Calculations on tetragonal CdB2O4 (space group No. 87) (-2.4% uniaxial deformation along [001]) with rev-vdW-DF2 yield a calculated band gap of 2.50 eV.